DFT results

Ti₃HfC₄ (titanium hafnium carbide) [No. 65] by MACE-MPA-0 (machine-learned potential) => shear modulus (Hill average) 191.1 GPa, Young's modulus (Hill average) 457.4 GPa, Poisson's ratio (Hill average) 0.197, longitudinal speed of sound in a polycrystal 8.454 km/s, transverse speed of sound in a polycrystal 5.194 km/s, elastic Debye temperature 771.0 K
Nb-Pd-Ga compound Nb₆PdGa [No. 148] by SCAN+rVV10 => density of states within about 0.4 eV of the Fermi level 1.162 states/eV per atom
Ti₂SiAsTe₂ [No. 115] by DFT (LDA) => lowest optical phonon at the zone centre (negative if imaginary) 72.90 cm⁻¹
Cu-In-Bi compound CuIn₂Bi [No. 160], under an applied pressure of 3 GPa by DFT (PBEsol) => density of states within about 0.2 eV of the Fermi level 0.420 states/eV per atom, mean Fermi velocity 9.436 10⁵ m/s
V-Rh compound VRh [No. 51] by DFT (r2SCAN) => formation energy -0.37 eV per atom
BaLaTi2S5 [P4/mmm] by SevenNet-l3i5 (machine-learned potential) => elastic constant C44 18.76 GPa, Poisson's ratio (Hill average) 0.308, longitudinal speed of sound in a polycrystal 4.860 km/s, transverse speed of sound in a polycrystal 2.561 km/s, elastic Debye temperature 301.1 K
AuFeIBr₃ [No. 1] by HSE06+D3 => volume 35.6 Å³ per atom
2H-tungsten(IV) telluride by HLE17 => onset of strong absorption (10 per μm) 1.268 eV, reflectance at 589 nm 44.40 %, refractive index at 589 nm 4.347, extinction coefficient at 589 nm 1.638, refractive index at 193 nm 1.468, extinction coefficient at 193 nm 1.739
C₄H₄Cl₂HgN₂O [No. 14], under an applied pressure of 3 GPa by optB86b-vdW => theoretical smallest direct gap 2.937 eV
Fe-Co-Au compound FeCo₃Au₃ [No. 8], -1.5% uniaxial strain parallel to [100] by DFT (PBEsol) => longest distance from Au to its first shell of neighbours 2.896 Å, mean transverse strain 0.621 %
CsKNa₂Mg₄P₄ [No. 107] by PET-OMAD-S (machine-learned potential) => formation energy -0.60 eV per atom
PbSn₂HgSe₄ (lead tin mercury selenide) [No. 65] by hybrid DFT (HSE06) (remark: doubtful: it includes the strain energy of another functional's geometry) => formation energy -0.37 eV per atom